Computed values

Q: What does rev-vdW-DF2//r2SCAN+rVV10 give for a neutral P atom on As's site in clean AlAs(001)-c(4×4)β (1.28 nm² cell) (remark: r2SCAN+rVV10 missed its lab check)?
A: The segregation energy from the eighth atomic layer to the top atomic layer (negative if favourable) is 0.55 eV, the segregation energy from the eighth atomic layer to the second atomic layer (a fourfold site next to two anions) (negative if favourable) is 0.16 eV, the segregation energy from the eighth atomic layer to the second atomic layer (a threefold site next to one anion) (negative if favourable) is 0.28 eV, the segregation energy from the eighth atomic layer to the fourth atomic layer (negative if favourable) is -0.09 eV and the segregation energy from the eighth atomic layer to the sixth atomic layer (negative if favourable) is 0.01 eV.